{"compound": "Ag2CdSnSTe3", "space_group": "Cm", "system": "Zn substituting for Cd, 1 in 4", "method": "hybrid DFT (HSE06)", "remark": "doubtful", "calculated widest band gap in the vicinity of the Fermi level [eV]": 0.593}
{"compound": "HgIn₄As₄Se", "space_group": "R3m, No. 160", "method": "hybrid DFT (HSE06)", "calculated widest band gap in the vicinity of the Fermi level [eV]": 0.318, "calculated HOMO-LUMO energy gap ΔEHL [eV]": 0.318}
{"compound": "ordered Ga₀.₅Al₀.₅Sb", "space_group": "C222, No. 21", "method": "DD-r2SCANH", "calculated widest band gap in the vicinity of the Fermi level [eV]": 1.296, "calculated HOMO-LUMO energy gap ΔEHL [eV]": 1.296}
{"compound": "calcium hafnium sulfide", "space_group": "Pnma, No. 62", "method": "DD-r2SCANH", "calculated widest band gap in the vicinity of the Fermi level [eV]": 2.554, "calculated HOMO-LUMO energy gap ΔEHL [eV]": 2.554}
{"compound": "vanadium(II) selenide", "space_group": "Cmcm, No. 63", "system": "Mo_V, 1 in every 16 substituted", "method": "HSE12", "remark": "doubtful", "calculated widest band gap in the vicinity of the Fermi level [eV]": 1.829}
{"compound": "CdGa₆N₂P₅", "space_group": "C2, No. 5", "system": "well-separated dopants", "method": "hybrid DFT (HSE06)", "calculated widest band gap in the vicinity of the Fermi level [eV]": 0.449, "calculated HOMO-LUMO energy gap ΔEHL [eV]": 0.000}
{"compound": "indium orthoarsenate", "space_group": "Cmcm, No. 63", "system": "neutral V_In, supercell of 36 atoms", "method": "hybrid DFT (HSE06)", "remark": "doubtful", "calculated widest band gap in the vicinity of the Fermi level [eV]": 1.797}
{"compound": "CdGaNO", "space_group": "Pca2₁, No. 29", "system": "In_Ga, 1 in every 8 substituted", "method": "hybrid DFT (HSE06)", "calculated widest band gap in the vicinity of the Fermi level [eV]": 1.517, "calculated HOMO-LUMO energy gap ΔEHL [eV]": 1.517}
{"compound": "Bi₃Te₂S", "space_group": "P3̄m1, No. 164", "system": "Au_Bi (next to 3 S), 1 in every 18 substituted", "method": "hybrid DFT (HSE06)", "calculated widest band gap in the vicinity of the Fermi level [eV]": 0.346, "calculated HOMO-LUMO energy gap ΔEHL [eV]": 0.000}
{"compound": "LuSeO3F", "space_group": "P21/m", "method": "HISS", "calculated widest band gap in the vicinity of the Fermi level [eV]": 6.284, "calculated HOMO-LUMO energy gap ΔEHL [eV]": 6.284}
{"compound": "Zn₃Ga₂Se₆", "space_group": "R3, No. 146", "system": "neutral V_Zn, supercell of 44 atoms", "method": "DSH", "calculated widest band gap in the vicinity of the Fermi level [eV]": 2.027, "calculated HOMO-LUMO energy gap ΔEHL [eV]": 2.027}
{"compound": "Ba₂GeAs₂", "space_group": "P2₁/c, No. 14", "system": "Sb_As (site 2 of 2), 1 in every 16 substituted", "method": "hybrid DFT (HSE06)", "calculated widest band gap in the vicinity of the Fermi level [eV]": 0.913, "calculated HOMO-LUMO energy gap ΔEHL [eV]": 0.913}
{"compound": "InBiS", "system": "2D form", "method": "hybrid DFT (HSE06)", "calculated widest band gap in the vicinity of the Fermi level [eV]": 1.937, "calculated HOMO-LUMO energy gap ΔEHL [eV]": 1.937}
{"compound": "RbHg2InTe4", "space_group": "I222", "method": "DD-r2SCANH", "calculated widest band gap in the vicinity of the Fermi level [eV]": 2.256, "calculated HOMO-LUMO energy gap ΔEHL [eV]": 2.256}
{"compound": "M-type lutetium orthotantalate", "space_group": "C2/c, No. 15", "system": "Li_Ta, 1 in every 4 substituted", "method": "DFT (PBEsol)", "calculated widest band gap in the vicinity of the Fermi level [eV]": 3.513, "calculated HOMO-LUMO energy gap ΔEHL [eV]": 0.000}
{"compound": "Bi₄V₂O₁₁", "space_group": "P1̄, No. 2", "system": "Mg_Bi (site 2 of 2), 1 in every 8 substituted", "method": "hybrid DFT (HSE06)", "calculated widest band gap in the vicinity of the Fermi level [eV]": 2.065, "calculated HOMO-LUMO energy gap ΔEHL [eV]": 1.052, "net spin magnetization integrated over the cell [μ_B]": 1, "maximum local spin moment [μ_B]": 0.168}
{"compound": "K2Te5", "space_group": "C2/m", "system": "As substituting for Te (4-fold site), 1 in 20", "method": "MS0", "calculated widest band gap in the vicinity of the Fermi level [eV]": 0.428, "calculated HOMO-LUMO energy gap ΔEHL [eV]": 0.000}
{"compound": "AcOH", "space_group": "R3̄m, No. 166", "system": "P_O, 1 in every 8 substituted", "method": "hybrid DFT (HSE06)", "calculated widest band gap in the vicinity of the Fermi level [eV]": 1.799, "calculated HOMO-LUMO energy gap ΔEHL [eV]": 0.000, "net spin magnetization integrated over the cell [μ_B]": 1}
{"compound": "MnHfAs₂O₈", "space_group": "I4̄m2, No. 119", "system": "neutral V_As (site 2 of 2), supercell of 36 atoms", "method": "DSH", "remark": "not the ground state; doubtful", "calculated widest band gap in the vicinity of the Fermi level [eV]": 2.044, "calculated HOMO-LUMO energy gap ΔEHL [eV]": 2.044, "net spin magnetization integrated over the cell [μ_B]": 10, "maximum local spin moment [μ_B]": 4.496}
{"compound": "LiPVO₄F", "space_group": "P1̄, No. 2", "system": "Ge_P, 1 in every 4 substituted", "method": "DFT (PBEsol)", "calculated widest band gap in the vicinity of the Fermi level [eV]": 2.061, "calculated HOMO-LUMO energy gap ΔEHL [eV]": 0.000}
{"compound": "Hf2ZrTiS8", "space_group": "P1", "method": "optB88-vdW", "calculated widest band gap in the vicinity of the Fermi level [eV]": 0.477, "calculated HOMO-LUMO energy gap ΔEHL [eV]": 0.477}
{"compound": "KAg₃ZrSe₄", "space_group": "P4̄3m, No. 215", "method": "DD-PBE0", "calculated widest band gap in the vicinity of the Fermi level [eV]": 2.531, "calculated HOMO-LUMO energy gap ΔEHL [eV]": 2.531}
{"compound": "Hf2Se3Te", "space_group": "Pm", "method": "GW (G0W0 from HSE06)", "calculated widest band gap in the vicinity of the Fermi level [eV]": 0.530, "calculated HOMO-LUMO energy gap ΔEHL [eV]": 0.530}
{"compound": "wurtzite cadmium monosulfide", "method": "hybrid DFT (HSE06)", "calculated widest band gap in the vicinity of the Fermi level [eV]": 2.002, "calculated HOMO-LUMO energy gap ΔEHL [eV]": 2.002, "expt.": "band gap = 2.53 eV (hexagonal)"}